Computed values

Formula; Space group; Method; Remark; Energy of mixing from HfZrNb2W2 and TaZrNb2W2 in the Pmma structure [meV/atom]
W₄Nb₄Zr₂TaHf; Pmm2; LAK; doubtful: it includes the strain energy of another functional's geometry; -3.020